Computed values

NaMgAs(001) (P4/nmm)/ScPdSb(110) (F-43m) stack by r2SCAN+rVV10 -> work of separation 0.72 J/m², shortest distance across 2.76 Å, interface dipole -1.98 eV
RhF3(10-14) (R-3c)/La2SiO5(10-1) (P2_1/c) stack by r2SCAN+rVV10 -> work of separation 2.22 J/m², shortest distance across 2.01 Å, interface dipole 2.16 eV
Nb5Se4(100) (I4/m)/AlGaAs2(100) (P-4m2) [zincblende (110)] stack by r2SCAN+rVV10 (remark: this method failed a lab check: work of separation) -> work of separation 0.41 J/m²
Pnma YCuS2(101) on Pnma Na2S5(001) by r2SCAN+rVV10 -> work of separation 0.51 J/m², shortest distance across 2.27 Å, interface dipole 0.96 eV
MoS2(0001) (R3m)/NaCl(100) (Fm-3m) stack by r2SCAN+rVV10 -> work of separation 0.24 J/m², shortest distance across 3.52 Å, interface dipole 0.10 eV
ZrO2(100) (Pca2_1)/Ba4Sb2O(001) (I4/mmm) stack by r2SCAN+rVV10 -> work of separation 0.91 J/m², shortest distance across 2.71 Å, interface dipole 1.22 eV
TiSi(110) (Pnma)/WC(10-10) (P-6m2) stack by r2SCAN+rVV10 -> work of separation 3.57 J/m², shortest distance across 1.85 Å, contact potential -1.36 eV
P63/mmc Ru(0001) on R-3m Bi2Se3(0001) by r2SCAN+rVV10 (remark: this method failed a lab check: work of separation) -> work of separation 1.52 J/m²
P21/m TaS3(10-1) on C2/c PrNbO4(22-1) by r2SCAN+rVV10 (remark: this method failed a lab check: work of separation) -> work of separation 0.39 J/m²
Mo2N(001) (I4_1/amd)/Ni3P(110) (I-4) stack by r2SCAN+rVV10 -> work of separation 3.26 J/m², shortest distance across 1.98 Å, contact potential -1.29 eV
Ni2Si(001) (Pnma)/In(001) (I4/mmm) stack by r2SCAN+rVV10 -> work of separation 2.40 J/m², shortest distance across 2.55 Å, contact potential 0.65 eV
GaP(110) (F-43m)/CuAlS2(110) (I-42d) stack by r2SCAN+rVV10 -> work of separation 1.69 J/m², shortest distance across 2.21 Å, interface dipole -0.11 eV
Sn(100) on top of rock salt-type VC(001) by r2SCAN+rVV10 -> work of separation 0.98 J/m², work of adhesion (at most twice the metal's surface energy) 0.98 J/m², contact angle 50 degrees, spacing 2.45 Å
XeF2(101) (I4/mmm)/ScAlN2(110) (Pmc2_1) [wurtzite (10-10)] stack by r2SCAN+rVV10 -> work of separation 2.10 J/m², shortest distance across 1.68 Å, interface dipole 2.28 eV
Fddd Sc2S3(001) on F-43m ZnTe(110) by r2SCAN+rVV10 -> work of separation 0.32 J/m², shortest distance across 2.42 Å, interface dipole 0.10 eV
Ti(10-11) (P6_3/mmc)/ZnSnAs2(110) (I-42d) stack by r2SCAN+rVV10 (remark: this method failed a lab check: work of separation) -> work of separation 2.92 J/m²
SiTe2(0001) (P-3m1)/CaZrO3(001) (Pnma) stack by r2SCAN+rVV10 (remark: this method failed a lab check: work of separation) -> work of separation 0.34 J/m²
Fd-3m TiW(100) [bcc (100)] on C2/m TaTe2(20-1) by r2SCAN+rVV10 -> work of separation 1.99 J/m², shortest distance across 2.70 Å, contact potential -1.14 eV
WTe2(001) (Pmn2_1)/InGaSb2(100) (P-4m2) [zincblende (110)] stack by r2SCAN+rVV10 (remark: this method failed a lab check: work of separation) -> work of separation 0.31 J/m²
BP(111)B (F-43m)/MoS2(0001) (P6_3/mmc) stack by r2SCAN+rVV10 -> work of separation 0.53 J/m², shortest distance across 1.97 Å, interface dipole 0.51 eV
Pm-3m PdCu3(111) on R-3m LiRhO2(0001) by r2SCAN+rVV10 (remark: this method failed a lab check: work of separation) -> work of separation 0.77 J/m²
W(110) on TiO2-ended SrTiO3(001) (cubic perovskite structure) by r2SCAN+rVV10 (remark: this method failed a lab check: a work of adhesion's change between two substrates) -> work of separation 2.17 J/m², work of adhesion (at most twice the metal's surface energy) 2.17 J/m², contact angle 116 degrees
CuPd(110) on top of HfO2(110) (polar orthorhombic hafnia type) by r2SCAN+rVV10 (remark: this method failed a lab check: a work of adhesion's change between two substrates) -> work of separation 1.65 J/m², work of adhesion (at most twice the metal's surface energy) 1.65 J/m², contact angle 99 degrees
I-4 Ti3Ge(110) on P63mc CdSe(11-20) by r2SCAN+rVV10 (remark: this method failed a lab check: work of separation) -> work of separation 1.59 J/m²
Pm-3m TiIr3(100) on Pm-3m Mg3NF3(100) by r2SCAN+rVV10 (remark: this method failed a lab check: work of separation) -> work of separation 1.48 J/m²
Pnma GeS(001) on P-4m2 InGaAs2(100) [zincblende (110)] by r2SCAN+rVV10 -> work of separation 0.43 J/m², shortest distance across 2.49 Å, interface dipole -0.01 eV
SnF4(001) (I4/mmm)/BaMoO4(001) (I4_1/a) stack by r2SCAN+rVV10 -> work of separation 0.47 J/m², shortest distance across 2.75 Å, interface dipole 0.19 eV
In(101) on top of N-terminated ε-Fe2N-type Ta2N(0001) by r2SCAN+rVV10 -> work of separation 1.18 J/m², work of adhesion (at most twice the metal's surface energy) 1.03 J/m², contact angle 0 degrees, spacing 2.10 Å
P-3m1 BaMg2Bi2(0001) on R-3 ScCl3(0001) by r2SCAN+rVV10 -> work of separation 0.23 J/m², shortest distance across 2.76 Å, interface dipole -0.39 eV
Pnma Ir2Si(010) on Pm-3n W(100) by r2SCAN+rVV10 -> work of separation 5.88 J/m², shortest distance across 2.50 Å, contact potential 0.13 eV
BaNb2O6(001) (C222_1)/LaCuO2(01-12) (R-3m) stack by r2SCAN+rVV10 -> work of separation 2.17 J/m², shortest distance across 1.99 Å, interface dipole 1.34 eV
Nb(110) on top of rock salt-type KBr(001) by r2SCAN+rVV10 (remark: this method failed a lab check: a work of adhesion's change between two substrates) -> work of separation 0.46 J/m², work of adhesion (at most twice the metal's surface energy) 0.46 J/m², contact angle 145 degrees